Computed values

At the DFT (LDA) level, ScPS (No. 129) shows an atomic volume of 16 Å³ per atom.